When monoclinic PtGe2O4 in P21/c is calculated with evGW@r2SCAN, the computed band gap is 1.83 eV. When tetragonal Cs2TaOBr5 in I4mm (at a pressure of 4.5 GPa) is calculated with r2SCAN meta-GGA, the computed band gap is 1.94 eV. We ran HSE06 hybrid DFT on orthorhombic Cr2Pd3Pt3 in Fmmm (spin-paired calculation) and found that its computed band gap is 0.00 eV. We ran HSE06 hybrid DFT on TaNbRh6 in P4/mmm (-1.5% biaxial strain in the (001) plane) and found that its computed band gap is 0.00 eV.